With PBEsol, we obtain for Hg$_{2}$MgSe$_{4}$Zn (space group Pmm2) a min. optical phonon freq. at Γ (imag. as negative) of 16.74 cm^-1.
With SevenNet-0 (machine-learned potential), we obtain for copper gallium oxide (space group P3m1) a min. optical phonon freq. at Γ (imag. as negative) of 57.05 cm^-1.
Calculations on Cl$_{3}$I$_{3}$La$_{2}$ (space group Amm2) (+0.75% uniaxial deformation along [100]) with PBE+D3(BJ) yield a min. optical phonon freq. at Γ (imag. as negative) of 53.02 cm^-1 and a relative permittivity ε$_{r}$ (electronic contribution, averaged over directions) of 5.055.
Calculations on AgRu$_{3}$ (space group Pm$\bar{3}$m) (at the lattice parameters of Ru$_{3}$Rh) with PBEsol yield a min. optical phonon freq. at Γ (imag. as negative) of 136.2 cm^-1.